Simulation summary

Cu2Nb3Se6 (Cmc21) was studied in r²SCAN, where its ρλ along the worst axis equals 58.0 ×10⁻¹⁶ Ω m².
Within r²SCAN, Ga5Ag5Sr2 (Pmmm) is found to have a ρλ along the worst axis of 17.3 ×10⁻¹⁶ Ω m².
Within r²SCAN, SrAgSn3 (Cmcm) is found to have a ρλ along the worst axis of 73.3 ×10⁻¹⁶ Ω m².
Sc2SbS (R-3m) was studied in r²SCAN, where its ρλ along the worst axis equals 27.1 ×10⁻¹⁶ Ω m².